{"formula": "clean Rh(111)", "case": "N atom (bonded to 2 C and Sn; one of 2 alike) of intact adsorbed Sn(NMe2)4, adsorbate coverage of 1.01 per nm²", "xc": "RPBE ΔSCF on r2SCAN+rVV10 geometries", "remark": "not checked against measurements; partly dissociated, with a bond stretched by over 18%; at best metastable, as a reacted form is lower", "core-level N 1s binding-energy shift (relative to N bonded to 2 C and Sn in gaseous Sn(NMe2)4, after adding the adsorbate-free surface's work function) [eV]": -1.17}
{"formula": "the gas-phase reaction Si2H6 + HF → SiH3F + SiH4", "xc": "transition-state theory on ωB97M(2)//PBE0-D3(BJ)", "remark": "not checked against measurements; the barrier from the reactants' complex may be much higher", "log10 of the rate per molecule in s⁻¹ under 100 Pa of the co-reactant (200 °C)": -13.2, "log10 of the rate per molecule in s⁻¹ under 100 Pa of the co-reactant (300 °C)": -10.3, "log10 of the rate per molecule in s⁻¹ under 100 Pa of the co-reactant (400 °C)": -8.2}
{"formula": "a-InGaZnO (In:Ga:Zn = 2:1:1)", "case": "O atom (bonded to 2 In and 1 Ga at 1.82 to 2.17 Å), defect-free, melt-quenched sample 7", "xc": "LAK on r2SCAN geometries", "remark": "such values missed their lab check; a learned potential made the glass", "quadrupole coupling C_Q of ¹⁷O [MHz]": 4.55}
{"formula": "a-HfO2 (6.7 OH/nm²)", "case": "reaction O-H* + HfCp(NMe2)3 → O-Hf(C5H5)(NMe2)2* + HNMe2 (HfCp(NMe2)3 = (cyclopentadienyl)tris(dimethylamido)hafnium) at a full inhibitor layer of methanethiol (bound by MeSH + OH* → CH3S* + H2O; 3.3 per nm²), 10 Pa gas pressure, 1.19 nm² cell", "xc": "transition-state theory on ωB97M-V//r2SCAN+rVV10", "remark": "not checked against measurements; a spectator ligand has slipped on or left its metal; one patch of a glass that a learned potential made; the top may be a constrained point on the way into the layer; with estimated vibrations", "log10 of the rate constant of the reaction from the adsorbed state in s⁻¹ (250 °C)": -9.9}
{"formula": "gas-phase reaction SnMe2(OMe)2 → SnMe(OMe)2 + Me", "xc": "a collision-limit estimate on ωB97M(2)//PBE0-D3(BJ)", "remark": "not checked against measurements", "log10 of an upper bound on the high-pressure rate constant in s⁻¹ (200 °C)": -13.4, "log10 of an upper bound on the high-pressure rate constant in s⁻¹ (300 °C)": -7.8, "log10 of an upper bound on the high-pressure rate constant in s⁻¹ (400 °C)": -3.9}
{"formula": "CH3CH2CHC adsorbed on the (131) surface of C54-phase TiSi2 with mixed Si/Ti termination (lattice parameters a < b < c)", "xc": "r2SCAN+rVV10//rev-vdW-DF2", "remark": "the same calculation in rev-vdW-DF2 missed its lab check", "formation energy (against CH4(g) and H2(g)) [eV]": 3.03}
{"formula": "single Rh adatom on a pseudomorphic Rh monolayer on Ir(111)", "xc": "r2SCAN+rVV10", "remark": "this method missed its lab check on metal adatoms; the program warned about an electronic state; functionals disagree on its spin; the added element's arrangement is assumed", "adsorption energy from the free atom (negative if bound) [eV]": -4.159}
{"formula": "c-Si", "case": "copper at a substitutional site (Cu_Si), charge +1, spin 1, about C3v symmetry, nucleus: Cu with 4 Si at 2.35 to 2.42 Å, part of the defect and with the most spin", "xc": "r2SCAN on HSE06 geometries", "remark": "not checked against measurements; the ground state is unsure; rough, as it's sensitive to the k-mesh", "quadrupole coupling eQVzz/h of ⁶³Cu [MHz]": -28.6}
{"formula": "2H-MoS2", "sg": "P6_3/mmc, hexagonal", "case": "vacant molybdenum site (Va_Mo), M_tot = 0 μ_B at q = 0, M_tot = 1 μ_B at q = -1", "xc": "DD-r2SCAN", "remark": "the spin is unsure; may be a broken-symmetry spin state", "transition level above valence band (0/-1) [eV]": 0.17, "transition level below conduction band (0/-1) [eV]": 1.19}
{"formula": "a free-standing (001) film of 7 cation layers cut from rutile (P42/mnm) TiO2", "case": "bare", "xc": "one-shot HSE06 on r2SCAN+rVV10 orbitals and geometries", "remark": "not checked against measurements; these methods wrongly put other TiO2 phases below rutile", "energy relative to the bulk rutile (P42/mnm) phase [meV per cation]": 589.7}
{"formula": "polar orthorhombic ZrO2 (space group 29) with cation-site Mg at 3.12% and compensating O vacancies on 1.56% of the O sublattice", "case": "(111) film, 0% biaxial strain, Zr31MgO63 SQS cell, homogeneous polarization switching via the tetragonal phase", "xc": "r2SCAN+rVV10", "volume per cation site (at the transition state) [Å³]": 33.84, "calculated band gap (at the transition state) [eV]": 4.3}
{"formula": "gas-phase dissociation InCl3(py) → InCl2(py) + Cl", "case": "py: pyridine", "xc": "ωB97M-V//ωB97X-D3(BJ)", "remark": "not checked against measurements", "bond dissociation energy at 0 K [eV]": 4.06}
{"formula": "Ta solute atom at the [1-10]-axis Σ3 symmetric tilt CSL boundary on the (111) plane of bcc Mo", "case": "one impurity atom per 0.69 nm²", "xc": "RPBE", "remark": "the same calculation in r2SCAN missed its lab check", "segregation energy from a substitutional site in bulk Mo (negative if bound) (most stable site) [eV]": 0.03}
{"formula": "H atom transfer from adsorbed CH3C to the Si-terminated (112) surface of tetragonal MoSi2, leaving CH2C*", "xc": "harmonic transition-state theory on RPBE//rev-vdW-DF2", "remark": "the surface itself rearranges", "log10 of the backward rate constant in s⁻¹ (300 °C, per site at unit coverages)": 4.0}
{"formula": "gas-phase reaction MoOF4 + Si(NH2)(OSiH3)3 → MoO(NHSi(OSiH3)3)F3 + HF", "case": "second reactant: a molecular model of an amino group on oxide; surface modeled: silicon oxynitride", "xc": "transition-state theory with Eckart tunneling on ωB97M-V//ωB97X-D3(BJ)", "remark": "not checked against measurements", "log10 of the reaction probability per collision (100 °C, high-pressure limit)": -9.4, "log10 of the reaction probability per collision (200 °C, high-pressure limit)": -8.8, "log10 of the reaction probability per collision (300 °C, high-pressure limit)": -8.4, "log10 of the reaction probability per collision (400 °C, high-pressure limit)": -8.1}
{"formula": "gas-phase dissociative electron attachment e⁻ + TiEtCl → TiCl⁻ + C2H5", "xc": "CCSD(T)//ωB97X-D3(BJ)", "remark": "not checked against measurements", "thermochemical threshold energy at 0 K [eV]": 1.41}
{"formula": "the gas-phase reaction GaMe2(NHMe) → GaHMe2 + HN=CH2", "xc": "ωB97M(2)//PBE0-D3(BJ)", "remark": "not checked against measurements", "activation enthalpy at 298 K (one step) [kJ/mol]": 166.1}
{"formula": "the gas-phase dissociative electron attachment e⁻ + InH3(NMe3) → InH2(NMe3)⁻ + H", "xc": "PBE0-D3(BJ)//ωB97X-D3(BJ)", "remark": "not checked against measurements", "thermochemical threshold energy at 0 K [eV]": 2.21}
{"formula": "aqueous conversion of [Hf(C4H3O6)(OH)(H2O)4] (square antiprismatic, singlet, ligand bound by 1 alcohol O and 2 carboxyl O, protonated at alcohol O) to [Hf(C4H3O6)(OH)(H2O)3] (capped octahedral, singlet, ligand bound by 1 alcohol O and 2 carboxyl O, protonated at alcohol O)", "case": "balanced by liquid water; ligand, in any protonation state: L-tartrate", "xc": "ωB97M-V/SMD//B3LYP-D4 with 12 explicit outer waters and a learned potential's vibrations", "remark": "not checked against measurements; unsure by about 10 kJ/mol", "standard Gibbs energy change at 25 °C [kJ/mol]": 2.0}
{"formula": "fluorinated β-Ga2O3(010) with 11.6×10¹⁴ F/cm²", "case": "ligand transfer F* + SiHCl(CH3)2 → Cl* + SiHF(CH3)2, which hands Cl to a top Ga atom (originally bonded to 3 F and 2 O), in-plane supercell area: 1.37 nm2", "xc": "transition-state theory on r2SCAN+rVV10", "remark": "this method missed its lab check on barriers; the surface is metastable, as it has a lower form", "log10 of the rate of crossing the barrier in s⁻¹ (from the gas at 1 Torr, per free site, 250 °C)": 3.9, "log10 of the rate of crossing the barrier in s⁻¹ (from the gas at 1 Torr, per free site, 350 °C)": 3.2, "log10 of the rate constant of crossing the barrier in s⁻¹ (from the adsorbed state, 150 °C)": 5.1, "log10 of the rate constant of crossing the barrier in s⁻¹ (from the adsorbed state, 250 °C)": 6.3, "log10 of the rate constant of crossing the barrier in s⁻¹ (from the adsorbed state, 350 °C)": 7.2}
{"formula": "wurtzite AlN with 16.7% La on the cation sublattice", "case": "(0001) growth plane, -1% biaxial strain, disorder represented by a single quasi-random Al40La8N48 supercell", "xc": "DFT (PBEsol)", "remark": "not checked against measurements", "static permittivity perpendicular to c (at fixed strain)": 11.79, "static permittivity along c (at fixed strain)": 13.88}
{"formula": "a-InGaZnO (In:Ga:Zn = 1:3:2)", "case": "O atom (bonded to 2 Ga; to 2 Ga and 1 Zn without the defect; 1.47 Å from the defect) at interstitial H (charge -1; as a hydroxyl; nearest metals Zn at 2.2 Å, Ga at 2.5 Å, Ga at 2.7 Å, In at 2.8 Å and Ga at 3.0 Å)", "xc": "r2SCAN meta-GGA", "remark": "not checked against measurements; a learned potential made the glass; it may ionize in a larger cell; metals trap two of the electrons, and in HSE06 such forms are almost never as stable as charge +1; includes a lasting rearrangement of the glass; without the cell's charged background, about 0.2 eV higher per unit of positive charge; with the core hole its sign may differ", "initial-state O 1s binding-energy shift (relative to its element's mean in the defect-free film) [eV]": -0.49, "initial-state O 1s binding-energy shift (relative to the same atom without the defect) [eV]": -0.34}
{"formula": "W(110) with 5.3 Cl per nm² on its terrace", "case": "etch step *WCl3 + *Cl → WCl4(g) (the W is an adatom, and takes Cl from the terrace), 1.13 nm² cell", "xc": "rev-vdW-DF2//r2SCAN+rVV10", "remark": "not checked against measurements; the open-shell product is less sure", "overall barrier (largest rise from any state to a later one, desorption included) [eV]": 5.16}
{"formula": "transition state in the aqueous cleavage of the Ge-H bond of Ge(SiH3)3-H (a cluster model of SiGe) by HF2⁻", "case": "3 further explicit waters, etchant at 1 mol/L, direct path with no adduct; at this point: Ge-F forms, Ge-H breaks and H transfer", "xc": "B3LYP-D4/C-PCM", "Ge-H distance (bond to the leaving group) [Å]": 1.953, "magnitude of the imaginary frequency [cm-1]": 435, "Ge-F distance (forming bond) [Å]": 2.014, "angle between the forming bond and the bond to the leaving group [degrees]": 177}
{"formula": "amorphous InGaZnO4 of low density (5.53 g/cm³)", "case": "Ga atom (bonded to 4 O; 3.88 Å from the defect) at an O vacancy holding one H (charge +1; as H on metal; the missing O was bonded to 2 In and 1 Ga; nearest metals Ga at 2.0 Å, In at 2.1 Å, In at 2.7 Å, Ga at 3.0 Å and Zn at 3.3 Å)", "xc": "LAK on r2SCAN geometries", "remark": "such values missed their lab check; a learned potential made the glass", "quadrupole coupling C_Q of ⁷¹Ga [MHz]": -6.8}
{"formula": "adsorbed Al(CH3CH(CH2)CH3)Br2 on γ-TiAl(110) with Al termination", "xc": "detailed balance with unit sticking on r2SCAN+rVV10//rev-vdW-DF2", "remark": "the same calculation in rev-vdW-DF2 missed its lab check on binding energies; the slab's lower magnetic state isn't used", "log10 of the desorption rate constant in s⁻¹ (200 °C)": -3.3, "log10 of the desorption rate constant in s⁻¹ (300 °C)": 0.3, "log10 of the desorption rate constant in s⁻¹ (400 °C)": 2.9}
{"formula": "Nb on Hf's site in a stack of monoclinic HfO2(001) between Ti3AlC(001) electrodes", "case": "2.2 Å from the electrode's outer plane at interface 1, at a site bonded to 6 O, 7.5×10¹³ per cm²", "xc": "LAK", "remark": "one site in one model; only its sign was checked against measurements", "shift of the electron barrier (positive if the effective work function rises) [eV]": 0.35}
{"formula": "Zr–N bond breaking by OH⁻(aq) in the Zr(OH)3-NH2 cluster model of an oxidized Zr nitride surface", "case": "hydrolysis in 1 M etchant with 3 extra explicit solvent waters", "xc": "PBE0-D3(BJ)/SMD//B3LYP-D4", "remark": "this method missed its lab check; includes the metal's uptake of water; the metal may hold too few waters", "Gibbs energy of the reactant complex relative to the separated reactants (25 °C) [kJ/mol]": -104.3, "Gibbs energy of the transition state relative to the separated reactants (Zr-N breaks, 25 °C) [kJ/mol]": -67.4, "Gibbs energy of the product complex relative to the separated reactants (25 °C) [kJ/mol]": -92.3}
{"formula": "gaseous RuI2(CO)⁻", "case": "doublet, anion of: carbonyldiiodoruthenium", "xc": "ωB97X-D3(BJ)", "Ru-I distance (center to ligand) [Å]": 2.591, "Ru-C distance [Å]": 1.757, "C-Ru-I angle [degrees]": 98, "I-Ru-I angle [degrees]": 164}
{"formula": "amorphous InGaO_x (In/Ga = 1/5)", "case": "Ga atom (bonded to 5 O; 3.81 Å from the defect) at interstitial H (charge -1; as a hydroxyl; nearest metals Ga at 2.6 Å, Ga at 2.6 Å, Ga at 2.7 Å, Ga at 2.8 Å and Ga at 2.8 Å)", "xc": "HSE06 on r2SCAN geometries", "remark": "such values missed their lab check; a learned potential made the glass; metals trap two of the electrons, and in HSE06 such forms are almost never as stable as charge +1; includes a lasting rearrangement of the glass", "quadrupole coupling C_Q of ⁷¹Ga [MHz]": 12.7}
{"formula": "CH3NCCH2 on the mixed aluminum/nickel-terminated NiAl (110) surface", "xc": "rev-vdW-DF2", "longest C-N bond length within the adsorbate [Å]": 1.47}
{"formula": "beta-Si3N4", "sg": "P63/m", "case": "Ge on Si's site next to a vacancy of N, charge -2, spin 1/2, on the N site with 3 Si at a mean 1.74 Å, about Cs symmetry, nucleus: Ge with 3 N at 2.01 to 2.15 Å and 2 Si at 2.43 Å, part of the defect and with the most spin", "xc": "PBEsol on HSE06 geometries", "quadrupole coupling eQVzz/h of ⁷³Ge [MHz]": 47.2, "net spin on the atom (in its Voronoi cell) [electrons]": 0.305}